Crystal, Symmetry, Case, Theory, Result
Ba4 O12 Ta3 V1, Im-3m, -, r2SCAN+U, CIELAB lightness L* 40; redness (a*) 41; color parameter b* 12; colour coordinate C* (CIELAB) 43
Mg1 Pd1 Sn2, Cmcm, 119Sn nuclear gamma resonance (NGR) spectrum, r²SCAN, Sn isomer shift relative to CaSnO3 or SnO2 2.18 mm/s; electric quadrupole splitting at the tin nucleus -0.57 mm/s; principal EFG component Vzz at the Sn site 6.88 ×10²¹ V/m²; η of the EFG at Sn 0.08
Cu2 O24 P6 Te1 Ti3, R3, -, r2SCAN shifted to the HSE06 gap, refractive index n (λ → ∞) 1.95; high-frequency dielectric constant 3.81; refractive index at 589 nm 2.36; long-wavelength refractive-index anisotropy 0.171; birefringence at a wavelength of 589 nm 0.484; direct-transition absorption onset at α = 1 × 10⁴ cm⁻¹ 2.13 eV
At2 Br1 Gd1, C2/m, -, r2SCAN+rVV10, formation energy -1.56 eV atom⁻¹
F5 Rb1 Sn1, C2/c, -, r²SCAN, formation energy -2.86 eV atom⁻¹
CoAu3Zn4, P4/mmm, -, r²SCAN, shear modulus 33.7 GPa; E-modulus 93.4 GPa; Poisson ratio 0.38; density 12.8 g/cm³; bulk modulus (K) 135 GPa; universal elastic anisotropy index 3.9
Cl2 Cu1 Se6, P-1, -, r2SCAN+rVV10, E(VB) − E(VB−1) in the spin channel of the valence-band maximum 0.00 eV
Ni1 Pd1 Sn2 Ti2, Pm, -, r²SCAN, shear modulus 62.8 GPa; E-modulus 163 GPa; Poisson ratio 0.30; density 7.50 g/cm³; bulk modulus (K) 134 GPa; universal elastic anisotropy index 0.03
C11H8ClN3O, P-1, -, r2SCAN+rVV10, hole eff. mass (9° from c) 2.1 m0; mh* (2° from b) 5.5 m0; mh* (2° from a*) 32 m0
Al5 Au3 Y2, Ibam, -, r²SCAN, CIELAB lightness L* 74; redness (a*) 2; color parameter b* -1; colour coordinate C* (CIELAB) 2
Ce1 Ge2 Ni2 Sc1, P-3m1, -, r²SCAN, cerium 5d density of states at the Fermi energy per eV per cerium atom 0.42; cerium 4f density of states at the Fermi energy per eV per cerium atom 1.17; scandium 3d density of states at the Fermi energy per eV per scandium atom 0.24; nickel 3d density of states at the Fermi energy per eV per nickel atom 0.37; germanium 4s density of states at the Fermi energy per eV per germanium atom 0.009; germanium 4p density of states at the Fermi energy per eV per germanium atom 0.25
F10 Pb3 Zr1, Cmcm, -, r²SCAN, effective hole mass along the crystallographic c axis 3.9 m0; effective hole mass parallel to a 16 m0; mh* (∥ b) 42 m0
Ca1 O5 Sn1 V1, C2/c, -, r2SCAN+U, V–O nearest-neighbor distance 1.78 Å; Sn–O nearest-neighbor distance 1.99 Å; Ca–O nearest-neighbor distance 2.27 Å
Co5 Fe7 Y1, Imm2, -, r²SCAN, net magnetic moment μ 2.12 Bohr magnetons per atom
Cr1 S4 Sb1, C2/m, -, r2SCAN+rVV10, B0 39 GPa
As3 O2 Sc4 Sr2, I4/mmm, -, r²SCAN, occupation n_2p per O atom 5.0; normalized first moment of the occupied O 2p projected density of states about EF -6.16 eV
Hf1 Se4 Ta1, C2/m, -, r2SCAN+rVV10, principal EFG component Vzz at the Hf site -11.1 ×10²¹ V/m²; η of the EFG at Hf 0.33; magnitude of CQ(Hf) 901 MHz; maximum hafnium nuclear quadrupole resonance (NQR) frequency 191 MHz; principal EFG component Vzz at the Ta site -14.0 ×10²¹ V/m²; η of the EFG at Ta 0.37
Co1 Ir3 La2 P4, P-4m2, -, r²SCAN, Bader volume averaged over La sites 19.1 Å3; Bader volume averaged over Co sites 12.6 Å3; Bader volume averaged over Ir sites 19.0 Å3; Bader volume averaged over P sites 15.1 Å3
Ge4 Ir1 La2 Rh3, P-4m2, -, r²SCAN, DOS(EF) (with SOC) 0.60 per eV per atom
Np2 O9 Rb3 Sr1, P3m1, -, r2SCAN+U, opposite-spin valence band edge below the VBM 0.00 eV; energy separation between the spin-up and spin-down conduction band minima 0.06 eV
Cl6 Cs2 La1 Rb1, C2/m, -, r2SCAN+rVV10, mean atoms-in-molecules (AIM) charge on Cs 0.89 e; mean atoms-in-molecules (AIM) charge on Rb 0.86 e; mean atoms-in-molecules (AIM) charge on La 2.11 e; mean atoms-in-molecules (AIM) charge on Cl -0.79 e
Cu4 P3 Y1, P4/mmm, -, r²SCAN, unscreened free-carrier plasma energy ħω_p 3.33 eV; minimum unscreened plasma energy over polarizations 3.01 eV; lowest plasmon energy 18.19 eV; solar absorptance of an opaque sample 51 %; VLT (10 nm film) 26 %; hyperbolic window width 0.00 eV
Ga1 Zn8, I4/mmm, -, r²SCAN, unscreened free-carrier plasma energy ħω_p 10.76 eV; minimum unscreened plasma energy over polarizations 10.69 eV; lowest plasmon energy 12.45 eV; −ε′/ε″ (633 nm) 6.2; solar absorptance of an opaque sample 8 %; VLT (10 nm film) 23 %
Al5 Cu4 Ni1, C2/m, -, r²SCAN, ε′(633 nm) 1.9; ε2 at 633 nm 14
Co4 Fe1 Ti5, P4/mmm, -, r²SCAN, CIELAB lightness L* 76; redness (a*) 2; color parameter b* -3; colour coordinate C* (CIELAB) 3
Cl10 K4 O1 Os2, I4/mmm, -, r2SCAN+rVV10, occupation n_3p per Cl atom 5.5; occupied Cl 3p band center relative to the valence band maximum -3.05 eV
Co3 O24 P6 W1, P1, -, r2SCAN+U, Bader volume averaged over Co sites 7.2 Å3; Bader volume averaged over W sites 8.4 Å3; Bader volume averaged over P sites 2.8 Å3; Bader volume averaged over O sites 15.9 Å3
Cs2Tl3F5, C2/m, -, r²SCAN, mh* (∥ b) 1.6 m0; mh* (15° from a*) 1.7 m0; hole eff. mass (15° from c) 12 m0
Ag1 Mn1 Sr1 Te3, P21/m, -, r2SCAN+rVV10, D(EF) 0.47 per eV per atom
As2 Cu3 Fr3, R-3m, -, r2SCAN+rVV10, formation energy -0.31 eV atom⁻¹
Rh4Zn3Ge, I4/mmm, -, r²SCAN, Rh–Ge nearest-neighbor distance 2.56 Å; Rh–Zn nearest-neighbor distance 2.56 Å
Cu3 Mg2 P1, P63/mmc, -, r²SCAN, D(EF) 0.18 per eV per atom